Calculated properties

HSE06 run on Pb3Cd2S5 (space group C2/m) finished: E_f = -0.5 eV atom⁻¹
PBEsol run on BaNiZnAs2 (space group I-4m2, No. 119) finished: E_f = -0.6 eV atom⁻¹
r2SCAN+rVV10 run on NaBa2Sr2Ta3O12 (space group Fmmm, No. 69) finished: E_f = -3.2 eV atom⁻¹
PET-MAD-S 1.6+D3(BJ) (machine-learned potential) run on chalcopyrite AgAlTe2 finished: E_f = -0.4 eV atom⁻¹
optPBE-vdW run on Tl4CdHgSi2Te8 (space group P-42m, No. 111) (remark: doubtful: it includes the strain energy of another functional's geometry) finished: E_f = -0.2 eV atom⁻¹
LDA run on K4CuAgSb2 (space group C2/m, No. 12) finished: E_f = -0.3 eV atom⁻¹
PET-OMat-S (machine-learned potential) run on CoNiCu6 (space group R3m, No. 160) finished: E_f = 0.0 eV atom⁻¹
SG4 run on AuAg5Zn6 (space group C2/m, No. 12) (remark: doubtful: it includes the strain energy of another functional's geometry) finished: E_f = -0.1 eV atom⁻¹
r2SCAN+SOC run on Zr3Ti3SiAs2 (space group P-62m, No. 189) (remark: doubtful: it includes the strain energy of another functional's geometry) finished: E_f = -1.1 eV atom⁻¹
r2SCAN run on Ba3SrAu8Al4Sn4 (space group I4mm) finished: E_f = -0.7 eV atom⁻¹
r2SCAN run on WCoGe2Si2 (space group P4/mmm, No. 123) finished: E_f = 0.1 eV atom⁻¹
PBEsol run on Rb2NaRhCl6 (space group P-3m1, No. 164) finished: E_f = -1.5 eV atom⁻¹
r2SCAN run on NbAu2Zn3 (space group P4/mmm) finished: E_f = -0.2 eV atom⁻¹
rev-vdW-DF2 run on TlCdFBr2 (space group P21/m, No. 11) finished: E_f = -1.4 eV atom⁻¹
rVV10 run on RhMnNi2Se8 (space group C2/m, No. 12) (remark: not the ground state) finished: E_f = -0.3 eV atom⁻¹
MACE-MPA-0 (machine-learned potential) run on Ga4Ta3NbO16 (space group C2, No. 5) finished: E_f = -2.6 eV atom⁻¹